When the reaction Hf(OtBu)4 → Hf(OtBu)3* + OtBu* (Hf(OtBu)4 = tetrakis(tert-butoxo)hafnium) at a full inhibitor layer of butanethiol (bound by BuSH → C4H9S* + ½ H2; 6.1 per nm²) on pristine Cu(111) (1.48 nm² cell, gas at 10 Pa) is calculated with transition-state theory on rev-vdW-DF2//r2SCAN+rVV10 (remark: not checked against measurements; a higher saddle may lie on the way; a product has no bond to the surface, and might desorb; a surface atom is drawn up, over an unknown barrier; an inhibitor lifts off the surface, over an unknown barrier; an unconfirmed saddle; includes a rearrangement of the surface; the inhibitors move aside, over an unknown barrier; the product can fall back, so it assumes a further step that takes 1 s; with estimated vibrations), the log10(net TOF / s⁻¹) at 150 °C, without competing reactions is -37.6, the log10(net TOF / s⁻¹) at 250 °C, without competing reactions is -33.4 and the log10(net TOF / s⁻¹) at 350 °C, without competing reactions is -30.6.
When the reaction N-H* + Mo(MeCp)(CO)2(NO) → N-Mo(CO)2(NO)* + MeCpH (Mo(MeCp)(CO)2(NO) = dicarbonyl(methylcyclopentadienyl)(nitrosyl)molybdenum) at a full inhibitor layer of acetic acid (bound by AcOH + NH2* → C2H3O2* + NH3; 4.3 per nm²) on a-Si3N4 with 4.3 NH2/nm² and 4.3 NH/nm² (1.16 nm² cell, gas at 10 Pa) is calculated with transition-state theory on rev-vdW-DF2//r2SCAN+rVV10 (remark: not checked against measurements; its edge-sharing tetrahedra may be unusually reactive; one patch of a glass that a learned potential made; the slab has a lower form; with estimated vibrations), the log10(net TOF / s⁻¹) at 150 °C, without competing reactions is -26.1, the log10(net TOF / s⁻¹) at 250 °C, without competing reactions is -21.6 and the log10(net TOF / s⁻¹) at 350 °C, without competing reactions is -18.5.
When the reaction [S]* + MoCl5 → Cl* + [S]MoCl4* at a full inhibitor layer of benzenethiol (bound by PhSH → C6H5* + S* + ½ H2; 2.0 per nm²) on pristine W(110) (1.48 nm² cell, gas at 10 Pa) is calculated with transition-state theory on r2SCAN+rVV10 (remark: not checked against measurements; from a constrained structure, not a true saddle; the product can fall back, so it assumes a further step that takes 1 s; with estimated vibrations), the log10(net TOF / s⁻¹) at 250 °C, without competing reactions is 1.7, the log10(net TOF / s⁻¹) at 400 °C, without competing reactions is 1.3 and the log10(net TOF / s⁻¹) at 550 °C, without competing reactions is -0.7.
When the reaction [C4H9S]* + MoCl5 → Cl* + [C4H9S]MoCl4 at a full inhibitor layer of butanethiol (bound by BuSH → C4H9S* + H*; 0.7 per nm²) on dehydrated a-SiO2 (1.4 free OH nm⁻², strained and exposed Si) (1.45 nm² cell, gas at 10 Pa) is calculated with transition-state theory on optB88-vdW//r2SCAN+rVV10 (remark: not checked against measurements; an unconfirmed saddle; one patch of a glass that a learned potential made; the slab has a lower form; with estimated vibrations), the log10(net TOF / s⁻¹) at 250 °C, without competing reactions is -1.8, the log10(net TOF / s⁻¹) at 400 °C, without competing reactions is -1.7 and the log10(net TOF / s⁻¹) at 550 °C, without competing reactions is -1.6.